First-principles data

Formula; Case; Method; Remark; Fermi contact hyperfine constant of ⁷⁵As [MHz]; Axial component T of the As-75 hyperfine tensor (A∥ = a_iso + 2T) [MHz]
cubic GaAs; Pt interstitial defect, charge +1, spin 1/2, about C1 symmetry, nucleus: As with 1 Pt at 2.36 Å and 3 Ga at 2.44 to 2.75 Å, with the most spin; HSE06; "the isotropic part lacks core polarization; in a test radical the isotropic part was over 25% off the all-electron value"; 54.8; 145